tetragonal Na3PS4 (P-421c) | the study of doping limits (r²SCAN, against HSE06's band edges) | n-type doping limit below the conduction-band bottom 1.08 eV
B3 BeTe | the study of doping limits (r²SCAN, against HSE06's band edges) | n-type doping limit below the conduction-band bottom 0.63 eV | p-type doping limit above the valence-band top -0.96 eV
Sb2AsS2 (C2/m) | the study of doping limits (r²SCAN+rVV10, against HSE06's band edges) | n-type doping limit below the conduction-band bottom 0.05 eV | p-type doping limit above the valence-band top -0.31 eV
WTeSe (Pnnm) | the study of doping limits (r²SCAN+rVV10, against HSE06's band edges) | n-type doping limit below the conduction-band bottom -0.84 eV
AgCuZnSiTe4 (I-4) | the study of doping limits (r²SCAN, against HSE06's band edges) | n-type doping limit below the conduction-band bottom 0.78 eV | p-type doping limit above the valence-band top -0.08 eV
Al2SbAs (Pmn21) | the study of doping limits (r²SCAN+rVV10, against HSE06's band edges) | n-type doping limit below the conduction-band bottom -0.34 eV | p-type doping limit above the valence-band top -0.69 eV
MoSeS (Pnnm) | the study of doping limits (r²SCAN+rVV10, against HSE06's band edges) | n-type doping limit below the conduction-band bottom -1.04 eV
Ag2CuAsS4 (I-42m) | the study of doping limits (r²SCAN, against HSE06's band edges) | n-type doping limit below the conduction-band bottom 0.21 eV
Ge3As2Te6 (R-3m) | the study of doping limits (r²SCAN+rVV10, against HSE06's band edges) | n-type doping limit below the conduction-band bottom 0.66 eV | p-type doping limit above the valence-band top -0.11 eV
Ga9As8N (P1) | the study of doping limits (r²SCAN, against HSE06's band edges) | n-type doping limit below the conduction-band bottom -0.20 eV | p-type doping limit above the valence-band top -0.51 eV
sodium bismuth oxide Na3BiO4 (P2/c) | the study of doping limits (r²SCAN, against HSE06's band edges) | n-type doping limit below the conduction-band bottom -1.28 eV
Cu2ZnSnSe2S2 (Fmm2) | the study of doping limits (r²SCAN, against HSE06's band edges) | n-type doping limit below the conduction-band bottom 0.35 eV | p-type doping limit above the valence-band top 0.01 eV